Computed values

* tetragonal Hf3Ge2 (space group P4/mbm): HSEsol+SOC average DOS within approximately ±0.2 eV of the Fermi level 0.497 states/eV per atom
* monoclinic Ba2InSbP (space group P21/m), pressurized to 2 GPa: SCAN average DOS within approximately ±0.2 eV of the Fermi level 0.475 states/eV per atom
* trigonal Ce2GeCl2 (space group P-3m1), pressurized to 8 GPa: r2SCAN+D3(BJ) average DOS within approximately ±0.2 eV of the Fermi level 3.302 states/eV per atom, spin polarization near EF 91.91 %, max. atomic spin moment ms 0.732 μ_B
* SnWO5 (space group C2), +1% uniaxial strain along [010]: DFT (PBEsol) average volume per atom 12.0 Å³/atom
* tetragonal manganese distannide (space group I4/mcm): SCAN average DOS within approximately ±0.2 eV of the Fermi level 0.437 states/eV per atom, spin polarization near EF -13.58 %, max. atomic spin moment ms 2.658 μ_B; vs experiment: ordered moment 2.3 μB (tetragonal, for Mn, neutron diffraction)
* orthorhombic CoNiAl2 (space group Pmma): PET-OMat-S (machine-learned potential) Hill shear modulus 48.52 GPa, aggregate Young's modulus Y (VRH) 132.5 GPa, Poisson's ratio (Voigt–Reuss–Hill average) 0.366, isotropic aggregate VP 6.170 km s⁻¹, polycrystalline shear wave velocity 2.839 km s⁻¹, elastic Debye temperature θD 417.9 K
* orthorhombic VNi5 (space group Cmmm): SevenNet-0 (machine-learned potential) (remark: without LO-TO splitting) highest optical phonon frequency at Γ 278 cm⁻¹
* TaRuCo2 (space group P4/mmm), +2.4% uniaxial strain along [100], other dimensions held: DFT (r2SCAN) lowest Γ-point phonon frequency excluding acoustic modes (imaginary reported as negative) 139.4 cm⁻¹
* monoclinic beryllium diphosphide (space group P21/c), +1% biaxial (010) strain at constant perpendicular cell length: GLLB-SC directional harmonic mean hole mass ⟨1/mh*⟩⁻¹ 0.457 m₀
* rhombohedral Cu3CdHfO6 (space group R3m): DFT (PBEsol) average DOS within approximately ±0.4 eV of the Fermi level 0.803 states/eV per atom, spin polarization near EF -26.71 %, max. atomic spin moment ms 0.517 μ_B
* Hf2VS2Se4 (space group Cm), -1% biaxial strain in the (001) plane: r2SCAN+D3(BJ) average DOS within approximately ±0.2 eV of the Fermi level 0.359 states/eV per atom, spin polarization near EF 66.48 %, max. atomic spin moment ms 1.409 μ_B, E_strained − E_unstrained 1.983 meV/atom, average in-plane normal stress (+ tensile, − compressive) -1.301 GPa
* ZrSi2-type hafnium digermanide, +3% [100] uniaxial strain: rMS-RPBEl average DOS within approximately ±0.2 eV of the Fermi level 0.276 states/eV per atom
* Ga3In2N4Sb (space group Cm): DFT (PBEsol) average DOS within approximately ±0.2 eV of the Fermi level 0.180 states/eV per atom
* monoclinic silicon (space group C2/m), +3.6% biaxial (010) strain at constant perpendicular cell length: rSCAN electron effective mass m* 0.27 m₀; vs experiment: unstrained Si (phase not stated): electron mass 0.19 m_e (smallest effective mass)
* cubic TiIrCoAl (space group F-43m): DFT (PBEsol) total magnetic moment per atom 0.25 μB/atom
* triclinic MgHgZn2Te2Se2 (space group P1): hybrid DFT (HSE06) electron effective mass m* 0.12 m₀